Simulation summary

Q: What does r²SCAN+U+rVV10 give for Ag3CuCl8 (space group No. 12)?
A: The atomic volume is 23.3 Å³/atom.

Q: What does DFT-r2SCAN give for CrAsS (space group No. 198)?
A: The As quadrupolar coupling magnitude is 276 MHz, the As NQR frequency ν_NQR (highest line) is 138 MHz, the EFG tensor eigenvalue Vzz for S is 10.6 ×10²¹ V/m², the EFG asymmetry (S) is 0.00, the S quadrupolar coupling magnitude is 17.8 MHz and the S NQR frequency ν_NQR (highest line) is 8.88 MHz.

Task: estimate the DFT-r2SCAN result for Ba2Pd3Ga5 (space group No. 72).
Answer: hyperbolic window width 0.00 eV and average interband ε₂ between 800 and 2500 nm 48

Q: What does r²SCAN+U+rVV10 shifted to the HSE06 gap give for W2O2Te3Se4Cl8 (space group No. 9)?
A: The n(589 nm) at 23° from the a axis is 2.86, the n (E ∥ b, λ = 589 nm) is 2.90 and the principal refractive index at 589 nm (axis inclined 12° to c) is 3.19.